Vanadium (V, which isn't a vacancy) on Al's site in zinc-blende AlAs [F-43m] (in its lowest form at each charge) was studied in DD-r2SCAN (remark: not checked against measurements), where its relaxation volume ΔV_rel of the 0 charge state equals 2.6 Å³, its formation energy sensitivity to equibiaxial tensile strain in the (001) plane for the defect with charge 0, ∂E_form/∂ε equals -13 meV/% and its strain coefficient of the formation energy for uniaxial stress along [110], tension positive, charge state q = 0 equals -7 meV/%.

Within r2SCAN meta-GGA, the V_{Au}–Mg_{Au} complex in fcc Au (at the global minimum of its migration energy profile) (remark: a rival form or path lies close; the same calculation in PBEsol missed its lab check) is found to have a defect relaxation volume of -8.6 Å³.

Within HSE06 hybrid DFT, P on Si's site next to Y on Zr's site in ZrSiO4 [I41/amd] (in its lowest form at each charge) (remark: the pair may not be bound; not checked against measurements) is found to have a defect relaxation volume in charge state -2 at E_F = E_VBM of 14.2 Å³, a relaxation volume in charge state -2 with the Fermi level at the conduction band minimum of 5.4 Å³, a rate of change of the formation energy with equibiaxial tensile strain in (001), charge -2, Fermi level at the top of the valence band of -179 meV/%, a rate of change of the formation energy with uniaxial-stress tensile strain along [100], q = -2, Fermi energy at the valence band edge, lowest value over orientations of -87 meV/% and an upper limit over orientations of the formation energy vs. tensile strain slope, uniaxial stress along [100], charge -2, Fermi energy at the valence band edge of -84 meV/%.

The Mg_{Al}–C_{N} complex in wurtzite AlN (most stable configuration of each charge state) was studied in HSE06 hybrid DFT (remark: not checked against measurements), where its defect relaxation volume in charge state -1 at E_F = E_VBM equals 8.7 Å³, its relaxation volume in charge state -1 with the Fermi level at the conduction band minimum equals 1.7 Å³, its rate of change of the formation energy with equibiaxial tensile strain in (001), charge -1, Fermi level at the top of the valence band equals -358 meV/% and its linear coefficient of E_f(ε) for uniaxial stress in the [100] direction, ε > 0 in tension, charge state -1, ε_F at the VBM equals -127 meV/%.

One P atom captured by the N monovacancy in Ti₂N [P4₂/mnm, No. 136] (P in 6-fold Ti coordination) was studied in r2SCAN meta-GGA (remark: rough, from a coarse k-mesh), where its defect relaxation volume equals 14.8 Å³.

The Cuᵢ–Hf_{Si} complex in alpha-quartz SiO₂ [P3₂21, No. 154] (most stable configuration of each charge state) was studied in DD-r2SCAN (remark: not checked against measurements), where its defect relaxation volume in charge state +1 at E_F = E_VBM equals 28.9 Å³, its relaxation volume in charge state +1 with the Fermi level at the conduction band minimum equals 49.5 Å³, its rate of change of the formation energy with equibiaxial tensile strain in (001), charge +1, Fermi level at the top of the valence band equals -134 meV/%, its rate of change of the formation energy with uniaxial-stress tensile strain along [100], q = +1, Fermi energy at the valence band edge, lowest value over orientations equals -91 meV/% and its upper limit over orientations of the formation energy vs. tensile strain slope, uniaxial stress along [100], charge +1, Fermi energy at the valence band edge equals 10 meV/%.

Within HSE06 hybrid DFT, the V_{As}–Se_{As} complex in CuAu-type In₀.₅Ga₀.₅As (ordered alloy, at the energy minimum of the migration path) (remark: the pair may not be bound; a rival form or path lies close; not checked against measurements) is found to have a defect relaxation volume in charge state +2 at E_F = E_VBM of -2.5 Å³ and a relaxation volume in charge state +2 with the Fermi level at the conduction band minimum of 30.8 Å³.

The Cl_{C}–As_{Si} complex in 4H-SiC (most stable configuration of each charge state) was studied in HSE06 hybrid DFT (remark: not checked against measurements), where its defect relaxation volume in charge state +1 at E_F = E_VBM equals 15.8 Å³, its relaxation volume in charge state +1 with the Fermi level at the conduction band minimum equals 16.2 Å³, its rate of change of the formation energy with equibiaxial tensile strain in (001), charge +1, Fermi level at the top of the valence band equals -420 meV/%, its rate of change of the formation energy with uniaxial-stress tensile strain along [100], q = +1, Fermi energy at the valence band edge, lowest value over orientations equals -175 meV/% and its upper limit over orientations of the formation energy vs. tensile strain slope, uniaxial stress along [100], charge +1, Fermi energy at the valence band edge equals -149 meV/%.